Computed values

formula & system & method & remark & result \\
\hline
the reaction MoO(C2H5)F3* + H* → MoOF3* + C2H6* on Mo(110) & - & rev-vdW-DF2 & this method puts whole depositions too far uphill & reaction energy (each species adsorbed separately) 0.12 eV \\
formation of Co(TMEDA)Cl* and Al(CH3)2Cl* from Co(TMEDA)Cl2* and Al(CH3)2* over Al/Co-terminated CoAl(110) & tmeda: tetramethylethylenediamine & rev-vdW-DF2 & this method puts whole depositions too far uphill & reaction energy (each species adsorbed separately) -0.77 eV \\
otherwise hydrogen-terminated Ge(110) surface & reaction CH3* + H* → CH4(g) (recombinative desorption) at two bonded surface atoms (Ge-CH3 and Sn-H), 1.36 nm² surface cell & rev-vdW-DF2//r2SCAN+rVV10 & not checked against measurements; the surface rearranged as it relaxed & reaction energy (to the separated products) 0.16 eV; reaction energy (to the adsorbed products, before desorption) 0.04 eV; desorption energy of the gaseous product 0.13 eV \\
reaction between the adsorbates Al(N(CH3)2) and H that leaves one Al adatom and surface-bound HN(CH3)2 on Al3Sc(111) terminated by aluminum and scandium & - & RPBE//rev-vdW-DF2 & this method puts whole depositions too far uphill & reaction energy (each species adsorbed separately) 0.30 eV \\
PF2O* dissociation to PF2* + O* at the (0001) surface of cobalt & - & r2SCAN+rVV10//rev-vdW-DF2 & not checked against measurements & reaction energy (each species adsorbed separately) 0.42 eV \\
amorphous hydrogenated silicon carbonitride (a-SiCN:H) containing 39 at.% hydrogen (Si36N22C28H54 model) & reaction Si-C + H2O → Si-OH + H-C of one molecule with one Si-C bond, minimum from a search over such bonds & PBE0-D3(BJ) on r2SCAN+rVV10 geometries & the same calculation in r2SCAN+rVV10 missed its lab check on reaction energies; the glass is a bond-switching model & reaction energy (from the free gas and the empty glass, negative if favourable) -2.03 eV \\
reaction Ni(EtCp)2* → Ni(EtCp)* + (EtCp)* on Al/Ni-terminated NiAl(110) & - & optB88-vdW//rev-vdW-DF2 & this method puts whole depositions too far uphill & reaction energy (each species adsorbed separately) -1.54 eV \\
clean TiN (100) facet & reaction Ru(dmbd)(CO)3 → Ru(dmbd)(CO)2* + CO* (Ru(dmbd)(CO)3 = tricarbonyl(2,3-dimethylbutadiene)ruthenium) at a full inhibitor layer of butanethiol (bound by BuSH → C4H9S* + ½ H2; 5.6 per nm²), less one molecule per cell,, 1.78 nm² supercell & r2SCAN+rVV10 & not checked against measurements; a spectator ligand has slipped on or left its metal; other bonds change too; the inhibitors move aside, over an unknown barrier; the reference layer relaxed to a lower form & reaction energy (from the separated reactants to the adsorbed products) 1.94 eV \\
Nb(110) whose terrace holds 0.8 Br atoms per nm² & etch step *NbBr3 + *Br → NbBr4(g) (the Nb is an adatom, and takes Br from the terrace), 1.23 nm² surface cell & RPBE//r2SCAN+rVV10 & not checked against measurements & reaction energy (to the adsorbed products, before desorption) 0.30 eV; reaction energy (to the adsorbed product in its lowest form found) 0.27 eV \\
I loss from SiBr3I* to give SiBr3* and I* on Si-terminated C49-TiSi2(021) (a axis shortest, b axis longest) & - & optB88-vdW//rev-vdW-DF2 & not checked against measurements & reaction energy (each species adsorbed separately) -1.37 eV \\
Mo(NH3)I* → Mo(NH3)* + I* on the Mo/N-terminated β-Mo2N(001) surface & - & r2SCAN+rVV10//rev-vdW-DF2 & this method puts whole depositions too far uphill & reaction energy (each species adsorbed separately) -0.11 eV \\
surface step CH3N(CH3)CHC(CH2)O* + O* → CH3N(CH2)CHC(CH2)O* + OH* on the (111) face of copper & - & optB88-vdW//rev-vdW-DF2 & not checked against measurements & reaction energy (each species adsorbed separately) -0.07 eV \\
AlO_ads → Al_ads + O_ads on the (0001) surface of ruthenium & - & r2SCAN+rVV10//rev-vdW-DF2 & this method puts whole depositions too far uphill & reaction energy (each species adsorbed separately) -0.26 eV \\
otherwise clean Si(001)-(2×1) surface & reaction CH3* + H* → CH4(g) (recombinative desorption) at facing atoms of two dimer rows (Si-CH3 and Si-H), 2.36 nm² surface cell & RPBE//r2SCAN+rVV10 & not checked against measurements; a bare dimer is flat rather than buckled in some state; a state with two lone dangling bonds may have a lower, spin-polarized form & reaction energy (to the separated products) 0.91 eV; reaction energy (to the adsorbed products, before desorption) 1.31 eV; desorption energy of the gaseous product -0.40 eV \\
a-SiO2 with 4.1 Si-CH3 groups/nm² & etch step (*O)3Si(CH3) + HF(g) + NH3(g) → (*O)3SiF + CH4(g) + NH3(g) (HF replacing CH3, with NH3 as the proton's relay), reaction site: Si, initial bonds to O: 1.62, 1.64 and 1.67 Å, to C: 1.85 Å, bond broken: 1.85 Å, cell area: 1.45 nm² & rev-vdW-DF2//r2SCAN+rVV10 & not checked against measurements; may include the release of crowding strain; one patch of a glass that a learned potential made; one site of one small amorphous model & reaction energy (from the separated reactants to the separated products) -1.55 eV; reaction energy (from the separated reactants to the adsorbed products, before desorption) -1.98 eV; desorption energy of both gaseous products 0.42 eV \\
amorphous SiOCN (hydrogen content 11 at.%, cell composition Si40O40N18C10H14) & reaction Si-O + NH3 → Si-NH2 + H-O of one molecule with one Si-O bond, average of 3 typical bonds & rev-vdW-DF2 on r2SCAN+rVV10 geometries & the same calculation in r2SCAN+rVV10 missed its lab check on reaction energies; the glass is a bond-switching model; at some sites the attacked bond doesn't fully break & reaction energy (from the free gas and the empty glass, negative if favourable) 1.56 eV \\
amorphous Al2O3 with 7.2 OH/nm² & reaction O-H* + MoCl5 → O-MoCl4* + HCl at a full inhibitor layer of iodoethane (bound by EtI + H* → C2H5* + HI; 4.5 per nm²), 1.11 nm² supercell & rev-vdW-DF2//r2SCAN+rVV10 & not checked against measurements; one patch of a glass that a learned potential made; the slab has a lower form & reaction energy (from the separated reactants to the separated products) -0.73 eV \\
amorphous Si40C44H60 (SiC:H, [H] = 42 at.%) & reaction Si-H + HCl → Si-Cl + H2 of one molecule with one Si-H bond, minimum from a search over such bonds & rev-vdW-DF2 on r2SCAN+rVV10 geometries & the same calculation in r2SCAN+rVV10 missed its lab check on reaction energies; the glass is a bond-switching model & reaction energy (from the free gas and the empty glass, with the by-product removed to the gas, negative if favourable) -1.09 eV \\
Si2Cl6(ads) → SiCl2SiCl3(ads) + Cl(ads) on CoSi2(111) (Si termination, Co precoverage 2.7 nm⁻²) & surface cell area 1.12 nm² & rev-vdW-DF2 & not checked against measurements; an adsorbate has partly split & reaction energy (each species adsorbed separately) -1.68 eV \\
amorphous WO3 surface bearing 4.1 OH groups per square nanometer, a model of the native oxide on W metal & reaction O-H* + Ru(tmm)(CO)3 → O-Ru(CO)3(tmm·H)* (Ru(tmm)(CO)3 = tricarbonyl(trimethylenemethane)ruthenium), 1.46 nm² supercell & optB88-vdW//r2SCAN+rVV10 & not checked against measurements; one patch of a glass that a learned potential made & reaction energy (from the separated reactants to the adsorbed products) -1.20 eV \\
amorphous Ta2O5 with 4.7 OH/nm² & reaction [C6H5N]H* + Hf(NMe2)4 → [C6H5N]Hf(NMe2)3* + HNMe2 (Hf(NMe2)4 = tetrakis(dimethylamido)hafnium) at a full inhibitor layer of aniline (bound by aniline + OH* → C6H6N* + H2O; 3.9 per nm²), less one molecule per cell,, 1.27 nm² supercell & ωB97M-V//r2SCAN+rVV10 & not checked against measurements; one patch of a glass that a learned potential made; the slab has a lower form & reaction energy (from the separated reactants to the adsorbed products) -0.86 eV; reaction energy (from the separated reactants to the separated products) -0.40 eV \\
4H-SiC(0001), with one OH on each top Si atom & reaction O-H* + MoO2Cl2 → O-MoOCl2(OH)*, 0.98 nm² cell & r2SCAN+rVV10 & not checked against measurements; on the hexagonally stacked one of this polytype's two terraces & reaction energy (from the separated reactants to the adsorbed products) -0.20 eV \\
TaNCl4(a) → TaCl4(a) + N(a) step on an ε-TaN(10-11) slab terminated by N & - & r2SCAN+rVV10//rev-vdW-DF2 & this method puts whole depositions too far uphill & reaction energy (each species adsorbed separately) -1.02 eV \\
H-terminated Si(110) (except at the reaction site) & reaction SiCl3* + H* → SiCl2* + HCl(g) (elimination from an adsorbed fragment; the group's Cl leaves with the other site's H, and its Si atom bonds to that site) at two bonded surface atoms (Ge-SiCl3 and Ge-H), 1.25 nm² supercell & HSE06-D3(BJ)//r2SCAN+rVV10 with a CCSD(T) cluster correction & not checked against measurements & reaction energy (to the separated products) 2.41 eV; reaction energy (to the adsorbed products, before desorption) 2.25 eV; desorption energy of the gaseous product 0.16 eV \\